Computed values

Calculations on BaSc4S6 [Cmcm] with DFT (r2SCAN) yield a ⟨q_Bader⟩(Ba) of 1.45 e, a ⟨q_Bader⟩(Sc) of 1.76 e and a ⟨q_Bader⟩(S) of -1.41 e.
Calculations on K2IrO4 [C2/m] with DFT (r2SCAN) yield a ⟨q_Bader⟩(K) of 0.86 e, a ⟨q_Bader⟩(Ir) of 2.17 e and a ⟨q_Bader⟩(O) of -0.97 e.
With r²SCAN+rVV10, we obtain for C17H15N2O2 [Cc] a ⟨q_Bader⟩(C) of 0.14 e, a ⟨q_Bader⟩(H) of 0.08 e, a ⟨q_Bader⟩(O) of -0.85 e and a ⟨q_Bader⟩(N) of -0.97 e.
With DFT (r2SCAN), we obtain for PbTcF6 [C2/m] a ⟨q_Bader⟩(Pb) of 1.71 e, a ⟨q_Bader⟩(Tc) of 2.44 e and a ⟨q_Bader⟩(F) of -0.69 e.
Calculations on BaAu4In6 [P-6m2] with DFT (r2SCAN) yield a ⟨q_Bader⟩(Ba) of 1.32 e, a ⟨q_Bader⟩(Au) of -1.01 e and a ⟨q_Bader⟩(In) of 0.45 e.
With DFT (r2SCAN), we obtain for MgNb4S8 [P6_3/mmc] a ⟨q_Bader⟩(Mg) of 1.71 e, a ⟨q_Bader⟩(Nb) of 1.64 e and a ⟨q_Bader⟩(S) of -1.03 e.
Calculations on Hf4MnPd15 [P4/mmm] with DFT (r2SCAN) yield a ⟨q_Bader⟩(Hf) of 1.84 e, a ⟨q_Bader⟩(Mn) of 0.93 e and a ⟨q_Bader⟩(Pd) of -0.55 e.
Calculations on Sc13In2 [P-1] with DFT (r2SCAN) yield a ⟨q_Bader⟩(Sc) of 0.43 e and a ⟨q_Bader⟩(In) of -2.41 e.